Calculated properties

[hybrid DFT (HSE06)] gallium arsenide, pair made of an arsenic-on-gallium antisite defect and a gallium-on-arsenic antisite defect, charge -1, spin 1/2, about C3v symmetry, nucleus: As with 3 Ga at 2.46 Å and 1 As at 2.52 Å, with the most spin, mean of 3 alike (remark: this charge is never the stable one): C_Q(⁷⁵As) = 89.6 MHz, η_Q = 0.17, site spin magnetisation (Voronoi-cell integration) = 0.150 electrons, PAW-sphere s spin population of the atom = 0.012 electrons, l = 1 component of the spin population in the atom's PAW sphere = 0.067 electrons, integrated d spin density inside the atomic PAW sphere = 0.001 electrons
[LAK on r2SCAN geometries] Hf-substituted rutile GeO2 (P42/mnm) ([Hf] = 1.5×10²¹ cm⁻³, 4.17% of Ge sites), periodic dopants in charge state q = 0, undoped lattice parameters from r2SCAN, w/o SOC (remark: not checked against measurements): average position of the lowest Hf d state in the conduction band above E_VBM = 5.11 eV, lower band edge of the lowest Hf d resonance in the conduction band, referenced to the valence band maximum = 4.87 eV, lowest CB-resonant Hf d band top above the valence-band top = 5.25 eV, lowest CB Hf d level occupation = 0.0 %, Hf character of the lowest Hf d-derived conduction-band level = 56 %
[r2SCAN+rVV10] SiMe3(NMe2) adsorbed on fluorinated anatase TiO2(001), with 4.7 terminal F per nm², associative (non-dissociative) adsorption at 0.78 nm⁻² (remark: not checked against measurements; the real surface's reconstruction is left out): electronic adsorption energy ΔE_ads, exothermic negative = -1.35 eV
[r2SCAN-D4//ωB97X-D3(BJ)] product complex of the gas-phase ligand exchange MoH2Cp2 + SiCl4 → MoHCp2Cl + SiHCl3, multiplicity: singlet (remark: not checked against measurements): H_rel (298 K, separated reactants as zero) = 8.1 kJ/mol
[G0W0@ωB97X-D3(BJ)//ωB97X-D3(BJ)] gaseous PbCl2, name: lead dichloride: BE of occupied level 1 (levels counted from the highest, degeneracies grouped) = 10.5 eV
[DFT (r2SCAN)] MgZnO2(Pmc21):Nb_Zn 12.5%, 2.6×10²¹ cm⁻³, ordered alloy, periodic neutral dopants, undoped r2SCAN lattice parameters, site sym. m, w/o SOC (remark: not checked against measurements; the host is distorted throughout the cell; another form is close in energy, and other methods may prefer it): theoretical mean height above the valence band edge of the minority-spin impurity band in the forbidden gap = 2.70 eV, theoretical minority-spin in-gap impurity band minimum (energy above the VBM) = 2.08 eV, theoretical height of the minority-spin in-gap dopant band top above the VB edge = 2.90 eV, occupation of the minority-spin impurity band in the band gap = 100 %, fraction of the minority-spin in-gap impurity band localized on Nb = 3 %, proportion of the impurity-induced minority-spin gap states on the niobium atom's nearest neighbours = 2 %
[r2SCAN with a full core hole] amorphous In-Zn oxide (In:Zn = 1:1), O atom (neighbours Zn at 1.87 Å (which has 3 O), Zn at 1.94 Å (4 O), Zn at 2.03 Å (4 O), Zn at 2.14 Å (4 O); 2.28 Å from the defect) at an O vacancy (charge +2; the missing O was bonded to 1 In and 2 Zn; nearest metals Zn at 2.1 Å, Zn at 2.1 Å, In at 2.5 Å, In at 3.4 Å and Zn at 3.5 Å), 1 eV broadening, energy scale calibrated to ZnO's measured peak (remark: such values missed their lab check; a learned potential made the glass): E_onset (O K-edge, σ = 0.25 Mb) = 531.56 eV, centroid energy of the O K-edge absorption spectrum between 528 and 548 eV = 538.67 eV, position of the 1st of 4 absorption peaks at the O K edge = 532.9 eV, hν at the 2nd of 4 O K-edge absorption maxima = 535.0 eV, O K-edge XANES peak position (peak 3 of 4) = 540.4 eV, energy position of peak 4 of 4 in the O K-edge X-ray absorption near-edge structure = 546.1 eV
[r2SCAN ΔSCF on r2SCAN+rVV10 geometries] θ-TaN(0001), with a full layer of NH in the places of the next N, Si atom (in C3H9Si; bonded to 3 C, and to N of the surface) of the adsorbed product of the step N-H* + SiMe3(NMe2) → N-SiMe3* + HNMe2, coverage 1.12 per nm² (remark: its lab check passed, but had no case like this; an idealized termination; the program warned about the relaxation's electronic state; the slab is probably too thin, so it may be 0.4 eV off; the product may have lower forms; the hole is probably overscreened in this small cell): Si 2p3/2 BE (vs. E_F, one-point calibration to experiment) = 100.41 eV
[rev-vdW-DF2] bare Pt(111) surface, ordered monolayer of the carboxylic acid C19H38O2 (R-COOH → RCOO* + ½ H2, R = octadecyl), molecules packed at 5 per nm², 1 to a cell (remark: this kind of calculation missed its lab check; such changes were mostly too negative): work function change upon coating = -2.19 eV
[r2SCAN with a full core hole] a-In-Ga-O (cation ratio In:Ga = 1:2), O atom (neighbours Ga at 1.83 Å (which has 4 O), Ga at 1.86 Å (4 O), Ga at 1.94 Å (3 O); 3.0 Å from the defect) at an O vacancy (charge 0; the missing O was bonded to 1 In and 2 Ga; nearest metals Ga at 1.6 Å, Ga at 1.7 Å, In at 2.2 Å, In at 3.3 Å and Ga at 3.5 Å), broadening = 1 eV, energy calibrated to expt. ZnO peak (remark: such values missed their lab check; a learned potential made the glass): E_onset (O K-edge, σ = 0.25 Mb) = 532.72 eV, centroid energy of the O K-edge absorption spectrum between 528 and 548 eV = 539.04 eV, position of the 1st of 2 absorption peaks at the O K edge = 536.8 eV, hν at the 2nd of 2 O K-edge absorption maxima = 544.1 eV
[hybrid DFT (HSE06)] wurtzite GaN alloyed with Be and Zr at 25% and 25% of the cation sites, respectively, σ = 0, single SQS configuration, Ga24Be12Zr12N48 (remark: not checked against measurements): ε_11^S (static, ⊥ c) = 12.88, clamped static relative permittivity along the c axis = 19.21
[LAK ΔSCF on r2SCAN geometries] a-In-Ga-O (cation ratio In:Ga = 1:1), In atom (with a share of the trapped electrons; neighbours O at 2.14, 2.22, 2.23, 2.25 and 2.42 Å; nearest metal Ga at 2.64 Å; 2.36 Å from the defect) at an O vacancy holding one H (charge -1; as H on metal; the missing O was bonded to 3 In and 1 Ga; nearest metals Ga at 1.5 Å, In at 2.4 Å, In at 2.4 Å, In at 2.5 Å and Ga at 3.6 Å) (remark: not checked against measurements; a learned potential made the glass; it may ionize in a larger cell; metals trap two of the electrons, and in HSE06 such forms are almost never as stable as charge +1; without the cell's charged background, about 0.2 eV higher per unit of positive charge): In 3d core-level shift (CLS) from the mean In binding energy in the pristine film = -0.48 eV